DFT results

ZnPtTi (space group P-3m1) / PBEsol (remark: without LO-TO splitting) / maximum zone-center phonon frequency (no LO-TO splitting) 278 cm^-1